- MgY2F8 in C2/m: r²SCAN (remark: without LO-TO splitting) top zone-centre optical mode 606 cm-1
- CsLiHfF6 in P312: SevenNet-0 (machine-learned potential) (remark: without LO-TO splitting) top zone-centre optical mode 564 cm-1
- PdNi2Al in No. 123: PET-OMat-S (machine-learned potential) (remark: without LO-TO splitting) top zone-centre optical mode 303 cm-1
- Pb4SeS2Te in Pmmm: HSE (remark: without LO-TO splitting) top zone-centre optical mode 200 cm-1
- MgZn2Se2Te in Cm: r²SCAN (remark: without LO-TO splitting) top zone-centre optical mode 290 cm-1
- HfTi4S10 in C2/m, -0.8% biaxial strain in the (001) plane: rVV10 (remark: without LO-TO splitting) top zone-centre optical mode 353 cm-1
- MnRuP4 in P2/m, on the lattice of MnRuAs4: MACE-MPA-0 (machine-learned potential) (remark: without LO-TO splitting) top zone-centre optical mode 325 cm-1
- Ta5V in No. 164: r²SCAN (remark: without LO-TO splitting) top zone-centre optical mode 194 cm-1